Computed values

Crystal; Space group; Functional; Result
IrCuIn4; Fmmm; GGA-PBEsol; "length of lattice vector a 9.271 angstrom; b lattice parameter 9.281 angstrom; unit-cell edge length c 10.96 angstrom"
InSc3O6; Cm, #8; r²SCAN; "length of lattice vector a 11.94 angstrom; b lattice parameter 3.192 angstrom; unit-cell edge length c 6.813 angstrom; theoretical density 4.617 g/cm3; average nearest-neighbor distance ⟨d_NN⟩ 2.050 angstrom; interaxial angle β in the conventional cell 106.8 degrees"